Simulation summary

Calculations on a free-standing (010) film of 4 cation layers cut from non-polar orthorhombic (Pbcn) HfO2 (indexed on a 4.9 × 5.7 × 5.2 Å cell, bare) with HSE06 on r2SCAN+rVV10 geometries (remark: not checked against measurements) yield a surface formation energy (mean of both faces) of 1.41 J m⁻², a total energy relative to the bulk m-phase (P21/c) of 626.8 meV per cation, a relative energy of the parent bulk polymorph, referenced to bulk monoclinic P21/c of 65.5 meV per cation and a magnitude of the vacuum potential step across the slab of 0.00 eV.

With PBEsol on r2SCAN+rVV10 geometries, we obtain for an isolated slab with 6 metal-atom layers built from bulk P21/c Hf0.5Zr0.5O2 in the (100) orientation (alternating planes of hafnium and zirconium, uptake of 3 H2O per 27 Å² cell on each face) (remark: the same calculation in r2SCAN+rVV10 missed its lab check) a surface formation energy (mean of both faces, relative to the crystal and free H2O at 0 K) of -0.50 J m⁻² and an E_ads per H2O on the clean slab (negative if exothermic) of -1.255 eV.